Simulation summary

mitrofanovite Pt₃Te₄, ruthenium substitutional on platinum (Ru_Pt) (next to 6 Te), 1 out of 12 / r2SCAN / lattice constant a: 4.004 angstrom / c-axis lattice parameter: 36.74 angstrom / mean dopant-site bond length (CN = 6): 2.649 angstrom / change in average atomic volume: -0.820 %
W₆Ag intermetallic in R3̄, rhombohedral / r2SCAN / lattice constant a: 11.98 angstrom / c-axis lattice parameter: 2.708 angstrom / D_calc: 17.93 g/cc / mean nearest-neighbour (NN) spacing: 2.708 angstrom / minimum interatomic distance: 2.708 angstrom